| Crystal | Space group | Case | lab value | Method | Result |
|---|---|---|---|---|---|
| tetragonal ordered InAs0.2P0.8 | I-4, No. 82 | temperature: 300 | - | r²SCAN+rVV10 | κ_L along the highest-κ direction at 300 K (r2SCAN, BTE) 40.40 W/mK; average lattice thermal conductivity κ_L at 300 K without isotope scattering (Boltzmann transport equation, r2SCAN) 39.25 W/mK; relative weight of four-phonon processes in the scattering of heat-conducting phonons at 300 K (r2SCAN Boltzmann transport) 25.7 %; phonon mean free path at 50% cumulative lattice thermal conductivity at 300 K (BTE, r2SCAN) 850.5 nm; BTE-calculated LTC along the a axis at 300 K using r2SCAN 40.40 W/mK; component of the lattice thermal conductivity tensor along b at 300 K (DFT-r2SCAN, BTE) 40.40 W/mK |
| orthorhombic dichlorodioxomolybdenum(VI) | Cmc21, No. 36 | - | - | r²SCAN with independent particles and HSE06's gap | V-number 10.5; difference in optical absorption threshold between polarizations 0.25 eV; high-frequency dielectric constant ε_∞ in the independent-particle approximation 4.50; theoretical maximum solar cell efficiency for a film 500 nm thick 1.1 %; absorption coefficient at 589 nm 0.00 per μm |
| cubic Au6ScLi | Fm-3m, No. 225 | (100) surface | - | DFT-r2SCAN | surface energy σ 1.0 J/m2 |
| AgAl2SbTe2 | I-4m2 | - | - | r²SCAN+rVV10 | calculated direct gap E_g^dir 1.01 eV |
| monoclinic Al32O47 | C2, No. 5 | - | - | DFT-r2SCAN | modulus of elasticity 395 GPa |
| TiNb3O8 | P-4m2 | - | - | DFT-r2SCAN | net magnetic moment μ 0.2 μB/atom |
| orthorhombic AuPd2Ba2 | Cmce, No. 64 | - | - | DFT-r2SCAN | formation energy -0.7 eV per atom |
| MnCo2Pt | P-6m2 | - | - | DFT-r2SCAN | maximum local magnetic moment 3.58 Bohr magnetons; J_s 1.70 T; magnitude of the spin polarisation P at the Fermi energy 64 %; E(lowest non-FM order) − E(FM) 19 meV per magnetic atom |
| monoclinic Se5S | C2/c, No. 15 | - | - | the RPA on the rivals' mixture (on r²SCAN's orbitals) | energy relative to the competing phase assemblage in the random-phase approximation 41 meV/atom |
| orthorhombic Sn6Ti3HfO20 | Cmmm, No. 65 | - | - | DFT-r2SCAN | formation energy -2.5 eV per atom |
| rhombohedral ordered Mg0.5Cd0.5O | R-3m, No. 166 | - | - | DFT-r2SCAN | calculated band gap 2.1 eV |
| tetragonal Ge4SiO4Te2S4 | I-4, No. 82 | - | - | r²SCANh | net magnetic moment μ 0.0 μB/atom |
| tetragonal ZnMoTi2 | P4/mmm, No. 123 | - | - | DFT-r2SCAN | volumetric mass density 6.80 g/cm^3; ΔE vs. competing phases -14 meV/atom; cohesion energy 4.32 eV per atom; electronic DOS g(E_F) 0.92 per eV per atom |
| tetragonal ordered Cd0.5Zn0.5Se | I-42d, No. 122 | temperature: 300 | - | DFT-HSE06 | BTE-predicted c-direction phonon thermal conductivity κ_ph at 300 K in HSE06 6.39 W/mK |
| tetragonal vanadium hemicarbide | P42/mnm, No. 136 | - | V2C (phase not stated): density = 5.665 g/cm³ (X-ray) | DFT-r2SCAN | volumetric mass density 5.72 g/cm^3; ΔE vs. competing phases 63 meV/atom; cohesion energy 6.16 eV per atom; electronic DOS g(E_F) 0.64 per eV per atom |
| monoclinic Sc3TlTe5 | C2/m, No. 12 | - | - | DFT-HSE06 | calculated direct gap E_g^dir 1.23 eV; calculated band gap with SOC 0.78 eV; volumetric mass density 5.52 g/cm^3; ΔE vs. competing phases 4 meV/atom |
| RaTcO3 | Pm-3m | - | - | DFT-HSE06 | calculated direct gap E_g^dir 2.64 eV |
| orthorhombic NiScHo | Pnma, No. 62 | (201) surface, non-spin-polarized | - | DFT-r2SCAN | surface energy σ 1.3 J/m2 |
| cubic Ru2NbTi | Pm-3m, No. 221 | - | - | DFT-r2SCAN | formation energy -0.5 eV per atom |
| monoclinic MoWSrO7 | P21/c, No. 14 | - | - | DFT-r2SCAN | net magnetic moment μ 0.0 μB/atom |
| tetragonal PtNiMg2Ca8 | P-4m2, No. 115 | - | - | DFT-r2SCAN | mean atomic volume 31 Å^3/atom |
| orthorhombic SnIr2Sb | Pmc21, No. 26 | (110) surface | - | DFT-r2SCAN | surface energy σ 1.3 J/m2 |
| trigonal ZrLiTe2 | P-3m1, No. 164 | - | - | r²SCAN+D4, from the optical spectrum | intraband plasma frequency 3.68 eV |
| Mg2Ti8N11 | P-1 | - | - | DFT-r2SCAN | volumetric mass density 4.72 g/cm^3; ΔE vs. competing phases 19 meV/atom; cohesion energy 6.17 eV per atom; electronic DOS g(E_F) 0.25 per eV per atom |
| rhombohedral VMgO2 | R-3m, No. 166 | - | - | r²SCAN+U | mean atomic volume 10 Å^3/atom |
| hexagonal Zr3C2Te | P63/mmc, No. 194 | - | - | r²SCAN+rVV10 | volumetric mass density 7.22 g/cm^3; ΔE vs. competing phases 13 meV/atom; cohesion energy 7.03 eV per atom; electronic DOS g(E_F) 0.17 per eV per atom |
| CdIr2Se4 | Fd-3m | - | - | DFT-r2SCAN | ε_elec from r2SCAN 12.15 |
| Co3PtSi4 | R3 | - | - | DFT-r2SCAN | formation energy -0.4 eV per atom |
| ScAl7N8 | P3m1 | - | - | DFT-r2SCAN | bulk modulus K 199 GPa |
| α-PbO2-type SnO2 | Pbcn | (110) surface | - | DFT-r2SCAN | surface energy σ 1.5 J/m2 |
| orthorhombic ZnSiN2 | Pna21 | - | - | DFT-HSE06 | calculated direct gap E_g^dir 5.16 eV; volumetric mass density 4.90 g/cm^3; ΔE vs. competing phases -184 meV/atom |
| monoclinic GaAg2Rb3S4 | P21/c, No. 14 | - | - | r²SCAN+rVV10 | average sound velocity v_m 1.66 km s⁻¹; longitudinal sound velocity along the fastest direction 3.48 km s⁻¹; lowest elastic wave velocity along any direction 1.14 km s⁻¹; longitudinal acoustic impedance of the polycrystalline aggregate 11.3 MRayl; κ_min (Cahill, 300 K) 0.34 W/mK |